Computed values

- C14 YOs2 (space group P63/mmc): r2SCAN meta-GGA atomic volume 17.9 Å^3/atom